DFT results

Formula & Space group & System & Method & Remark & Result \\
\hline
cubic Cu4 Pt1 Ta1 & F-43m, cubic & Zn_Cu defect, substituted fraction x = 1/16 & PBEsol & - & D(E) averaged from about 0.4 eV below to about 0.4 eV above E_F 0.415 states/eV per atom \\
trigonal Nb1 Se3 Te1 W1 & P3m1, trigonal & neutral V_Te defect (site 2 of 2), supercell size: 48 atoms & HISS & doubtful: the cells may differ in a second way, such as a distortion that only some of them made, so their differences needn't come from the stated change & D(E) averaged from about 0.4 eV below to about 0.4 eV above E_F 0.317 states/eV per atom \\
cubic Ag1 Ga1 Sc2 & Fm-3m, cubic & neutral Ag_Sc defect, supercell size: 32 atoms & PBEsol & - & D(E) averaged from about 0.4 eV below to about 0.4 eV above E_F 0.788 states/eV per atom \\
tetragonal Fe1 Nb4 P1 & P4/mcc, tetragonal & neutral Nb_Fe defect, supercell size: 24 atoms & LAK & - & D(E) averaged from about 0.4 eV below to about 0.4 eV above E_F 0.889 states/eV per atom \\
tetragonal As1 Ga1 Pt5 & P4/mmm, tetragonal & - & WC & - & D(E) averaged from about 0.4 eV below to about 0.4 eV above E_F 0.238 states/eV per atom \\
Zr2MgTi5Ru4 & Imma & far pair & r²SCAN+SOC & - & D(E) averaged from about 0.4 eV below to about 0.4 eV above E_F 0.694 states/eV per atom \\
monoclinic Ag5 Ir1 Sc6 & C2/m, monoclinic & neutral Ir_Ag defect (site 2 of 3), supercell size: 36 atoms & HSE06 & - & D(E) averaged from about 0.4 eV below to about 0.4 eV above E_F 0.549 states/eV per atom \\
Y2Pd2In & P4/mbm & Ni substituting for Pd, 1 in 12 & optPBE-vdW & - & D(E) averaged from about 0.4 eV below to about 0.4 eV above E_F 0.610 states/eV per atom \\
YIrSi & Pnma & - & HISS & - & D(E) averaged from about 0.4 eV below to about 0.4 eV above E_F 0.155 states/eV per atom \\
tetragonal Co2 Ni1 Ru1 & P4/mmm, tetragonal & - & PBEsol & - & D(E) averaged from about 0.4 eV below to about 0.4 eV above E_F 1.442 states/eV per atom; degree of spin polarisation around E_F -4.22 %; Hill-averaged shear modulus G_H 127.9 GPa; VRH Young's modulus 326.1 GPa; elastic stiffness constant C11 365.9 GPa; elastic stiffness constant C12 177.6 GPa \\
hexagonal Al3 Rh1 Ta2 & P6_3/mmc, hexagonal & - & HSE12s & - & D(E) averaged from about 0.4 eV below to about 0.4 eV above E_F 0.479 states/eV per atom \\
rhombohedral Se1 Si3 Te3 Y8 & R-3m, rhombohedral & - & SG4 & - & D(E) averaged from about 0.4 eV below to about 0.4 eV above E_F 0.421 states/eV per atom \\